HSE run on tetragonal TaMo8 intermetallic (I4/mmm, tetragonal) finished: density of electronic states g(E) within roughly 0.2 eV on either side of the Fermi level = 0.392 states/eV per atom